First-principles data

* magnesium scandium indium selenide MgScInSe4 [Imma, orthorhombic]: r2SCAN+rVV10 average volume per atom 25 Å3/atom
* strontium aluminum niobium oxide Sr2AlNbO6 [Fm-3m, cubic]: r2SCAN meta-GGA formation enthalpy -3.3 eV per atom
* CuAu-ordered GaAlAs2 [P-4m2]: HSE06 hybrid DFT magnetic moment per atom 0.0 μ_B/atom
* palladium selenide Pd33Se4 [R3, rhombohedral]: r2SCAN+rVV10 density ρ 11.42 g/cm3, ΔE vs. competing phases 63 meV/atom, cohesive energy per atom 4.29 eV per atom, density of states at the Fermi level 1.17 per eV per atom
* MgCuZn intermetallic [Imma, orthorhombic], (211) face: r2SCAN meta-GGA WF 4.1 eV
* barium strontium titanium oxide BaSrTi2O6 [R3m, rhombohedral]: r2SCAN meta-GGA modulus of rigidity 63 GPa, E 162 GPa
* lithium copper oxide LiCuO2 [Cmcm, orthorhombic]: r2SCAN meta-GGA density ρ 4.54 g/cm3, ΔE vs. competing phases 30 meV/atom, cohesive energy per atom 4.04 eV per atom
* tungsten ruthenium carbide W3Ru3C [Fd-3m, cubic], (111) face: r2SCAN meta-GGA specific surface energy 2.5 J/m²